Within transition-state theory on RPBE with r2SCAN+rVV10's prefactor, an isolated Hf adatom at the B-type step (triangular microfacet) on Ag(111) (remark: the same calculation in r2SCAN+rVV10 missed its lab check on barriers; the adatom is metastable, as it's lower once it enters or rearranges the surface; only a scale, as the barrier is under 3 kT) is found to have a jump rate per path parallel to the step at its foot, 250 °C of 1.2e+11 s⁻¹ and a jump rate per path parallel to the step at its foot, 400 °C of 2.1e+11 s⁻¹. Within transition-state theory on r2SCAN+rVV10 with PBEsol's prefactor, an isolated Ni adatom at the B-type step (triangular microfacet) on Zr(0001) (remark: this method missed its lab check on barriers; the adatom is metastable, as it's lower once it enters or rearranges the surface; the slab's magnetism may be an artefact) is found to have a jump rate per path parallel to the step at its foot, 25 °C of 1.8e+10 s⁻¹ and a jump rate per path parallel to the step at its foot, 100 °C of 4.6e+10 s⁻¹. a lone Mo adatom at a step of V(110) whose edge runs along a close-packed row was studied in transition-state theory on PBEsol (remark: the same calculation in r2SCAN+rVV10 missed its lab check on barriers; the adatom is metastable, as it's lower once it enters or rearranges the surface), where its jump rate per path parallel to the step at its foot, 25 °C equals 2.6e+08 s⁻¹, its jump rate per path parallel to the step at its foot, 100 °C equals 1.6e+09 s⁻¹, its jump rate per path parallel to the step at its foot, 250 °C equals 1.2e+10 s⁻¹ and its jump rate per path parallel to the step at its foot, 400 °C equals 3.9e+10 s⁻¹. Within transition-state theory on r2SCAN+rVV10 with PBEsol's prefactor, a single Sn adatom at a type-A step edge (square microfacet) of Hf(0001) (remark: this method missed its lab check on barriers; the slab's magnetism may be an artefact) is found to have a jump rate per path parallel to the step at its foot, 25 °C of 5.4e+06 s⁻¹, a jump rate per path parallel to the step at its foot, 100 °C of 7e+07 s⁻¹, a jump rate per path parallel to the step at its foot, 250 °C of 1.3e+09 s⁻¹ and a jump rate per path parallel to the step at its foot, 400 °C of 6.7e+09 s⁻¹. a lone Hf adatom at a step of Ir(100) whose edge runs along a close-packed row was studied in transition-state theory on PBEsol with r2SCAN+rVV10's prefactor (remark: the same calculation in r2SCAN+rVV10 missed its lab check on barriers), where its jump rate per path parallel to the step at its foot, 25 °C equals 1.2 s⁻¹, its jump rate per path parallel to the step at its foot, 100 °C equals 370 s⁻¹, its jump rate per path parallel to the step at its foot, 250 °C equals 250000 s⁻¹ and its jump rate per path parallel to the step at its foot, 400 °C equals 9.3e+06 s⁻¹. a single Ti adatom at a type-A step edge (square microfacet) of Mg(0001) was studied in transition-state theory on r2SCAN+rVV10 (remark: this method missed its lab check on barriers; the search for paths was incomplete; the adatom is metastable, as it's lower once it enters or rearranges the surface; a saddle lies slightly off the traced path), where its jump rate per path parallel to the step at its foot, 25 °C equals 2.1e+07 s⁻¹, its jump rate per path parallel to the step at its foot, 100 °C equals 2.3e+08 s⁻¹, its jump rate per path parallel to the step at its foot, 250 °C equals 3.4e+09 s⁻¹ and its jump rate per path parallel to the step at its foot, 400 °C equals 1.6e+10 s⁻¹. Within transition-state theory on PBEsol with r2SCAN+rVV10's prefactor, Al/Al(111), single adatom at an A-type step with alternating Al and Ag edge atoms (remark: the same calculation in r2SCAN+rVV10 missed its lab check on barriers; the adatom is metastable, as it's lower once it enters or rearranges the surface; the added element's arrangement is assumed) is found to have a jump rate per path parallel to the step at its foot, 25 °C of 2.3e+06 s⁻¹, a jump rate per path parallel to the step at its foot, 100 °C of 4.4e+07 s⁻¹, a jump rate per path parallel to the step at its foot, 250 °C of 1.3e+09 s⁻¹ and a jump rate per path parallel to the step at its foot, 400 °C of 8.8e+09 s⁻¹. a single Hf adatom at a type-A step edge (square microfacet) of Re(0001) was studied in transition-state theory on PBEsol with r2SCAN+rVV10's prefactor (remark: the same calculation in r2SCAN+rVV10 missed its lab check on barriers), where its jump rate per path parallel to the step at its foot, 25 °C equals 1.5e+08 s⁻¹, its jump rate per path parallel to the step at its foot, 100 °C equals 9.8e+08 s⁻¹, its jump rate per path parallel to the step at its foot, 250 °C equals 8.4e+09 s⁻¹ and its jump rate per path parallel to the step at its foot, 400 °C equals 2.7e+10 s⁻¹. a single Pt adatom at a type-A step edge (square microfacet) of Os(0001) was studied in transition-state theory on r2SCAN+rVV10 (remark: this method missed its lab check on barriers), where its jump rate per path parallel to the step at its foot, 25 °C equals 0.00011 s⁻¹, its jump rate per path parallel to the step at its foot, 100 °C equals 0.25 s⁻¹, its jump rate per path parallel to the step at its foot, 250 °C equals 1600 s⁻¹ and its jump rate per path parallel to the step at its foot, 400 °C equals 200000 s⁻¹. a single W adatom at a close-packed step of Nb(110) was studied in transition-state theory on PBEsol (remark: the same calculation in r2SCAN+rVV10 missed its lab check on barriers; the adatom is metastable, as it's lower once it enters or rearranges the surface), where its jump rate per path parallel to the step at its foot, 25 °C equals 4000 s⁻¹, its jump rate per path parallel to the step at its foot, 100 °C equals 210000 s⁻¹, its jump rate per path parallel to the step at its foot, 250 °C equals 2e+07 s⁻¹ and its jump rate per path parallel to the step at its foot, 400 °C equals 2.5e+08 s⁻¹. an isolated In adatom at the B-type step (triangular microfacet) on Ru(0001) was studied in transition-state theory on PBEsol (remark: the same calculation in r2SCAN+rVV10 missed its lab check on barriers), where its jump rate per path parallel to the step at its foot, 25 °C equals 5.1e+06 s⁻¹, its jump rate per path parallel to the step at its foot, 100 °C equals 6.6e+07 s⁻¹, its jump rate per path parallel to the step at its foot, 250 °C equals 1.2e+09 s⁻¹ and its jump rate per path parallel to the step at its foot, 400 °C equals 6.1e+09 s⁻¹. a single Zr adatom at a close-packed step of Rh(100) was studied in transition-state theory on PBEsol (remark: the same calculation in r2SCAN+rVV10 missed its lab check on barriers), where its jump rate per path parallel to the step at its foot, 25 °C equals 920 s⁻¹, its jump rate per path parallel to the step at its foot, 100 °C equals 78000 s⁻¹, its jump rate per path parallel to the step at its foot, 250 °C equals 1.2e+07 s⁻¹ and its jump rate per path parallel to the step at its foot, 400 °C equals 2e+08 s⁻¹. Within transition-state theory on r2SCAN+rVV10, an isolated Zn adatom at the B-type step (triangular microfacet) on Au(111) (remark: this method missed its lab check on barriers; only a scale, as the barrier is under 3 kT) is found to have a jump rate per path parallel to the step at its foot, 400 °C of 1.8e+11 s⁻¹.